Calculated properties

[rVV10] trigonal Pd₂Zn₃ in P3̄m1, trigonal: density of states within about 0.2 eV of the Fermi level = 0.374 states/eV per atom